Crystal, Space group, Case, Method, Remark, Work function [eV], measured
AlBCO, No. 156, "atomically thin sheet, 5 layers", r2SCAN, doubtful, 2.57, -
intermetallic Li6AgZn, No. 166, "(10-10) slab, 5.2 Å film", PBEsol, -, 3.03, -
hafnium zirconium sulfide Hf2ZrS6, -, "Sb-for-S substitution (next to 3 Hf) in a sheet, 1 in 18", PBEsol, -, 5.58, -
B1 ScSb, -, "(001) slab, 11.5 Å film", PBEsol, -, 4.33, -
Sc2BC2, -, "(110) thin film, about 9 Å thick, with Ga for the outermost Sc", vdW-DF-C09, -, 4.98, -
titanium nickel silicide TiNiSi2, No. 31, "(100) slab, 3.8 Å film", PBE, -, 4.49, -
intermetallic CoNiAl2, No. 4, "(001) slab, 4.6 Å film", PBEsol, -, 4.69, -
CoNi3B2, Fmm2, "(110) surface, 7.3 Å film", PBEsol, -, 4.63, -
titanium silicide TiSi2, -, "(001) thin film, about 7 Å thick, with Sn for the outermost Si", PBEsol, -, 4.18, -
intermetallic Ni2AuBi, No. 225, "(110) slab, 6.7 Å film", PBEsol, -, 4.61, -
TiGeSi, -, "(010) thin film, about 9 Å thick (on the ordered crystal's own axes), with Pd for the outermost Ge", PBE, -, 4.28, -
zirconium titanium nitride ZrTi7N4, No. 38, "(010) slab, 10.5 Å film", PBE, -, 3.57, -
hafnium cobalt nickel silicide HfCoNiSi2, No. 129, "(100) slab, 7.4 Å film", r²SCAN+rVV10, -, 4.70, -
fluorite-type CoSi2, -, "(111) slab, 18.4 Å film", PBEsol, -, 5.15, CoSi2 (Fm-3m): work function 4.4 eV
bismuth selenide Bi3Se4, No. 166, "atomically thin sheet, 2 layers", PBE+D3(BJ), -, 4.57, -
ZrHfSi2, P21/m, "(010) surface, 7.5 Å film", PBEsol, -, 3.63, -